HfB2 [No. 191], Fe impurity, chemical potentials bounded by the elemental phases or spontaneous vacancy formation, competing compounds not considered | optB86b-vdW on r2SCAN geometries (remark: the same calculation in r2SCAN missed its lab check; may not be converged with the cell's size; this route is in doubt) | activation energy for Hf-vacancy-mediated diffusion at equilibrium under Hf-rich conditions, referenced to the most stable site 11.24 eV | Q (V_Hf mechanism, equilibrium, B-rich, from the most stable site) 6.58 eV